Simulation summary

Experiment gives FeCl2 (hexagonal, R-3m) a density of 3.16 g/cm³ (298 K). With r²SCAN+U, we obtain for FeCl$_{2}$ (iron chloride) [#36] a crystal density of 3.06 g/cc and an energy above the convex hull of competing phases of -245 meV per atom. Calculations on Ra7Rh2O11 [I4/mmm] with PBEsol yield a crystal density of 9.14 g/cc and a D(E$_{F}$) of 0.39 per eV per atom. Calculations on La$_{2}$TeI$_{2}$ [#164] with vdW-DF-cx yield a crystal density of 5.79 g/cc, an energy above the convex hull of competing phases of 12 meV per atom and a D(E$_{F}$) of 0.58 per eV per atom. Calculations on Sc$_{2}$Ga$_{2}$Te$_{5}$ (scandium gallium telluride) [#156] with r²SCAN+D4 yield a crystal density of 5.28 g/cc and an energy above the convex hull of competing phases of 34 meV per atom.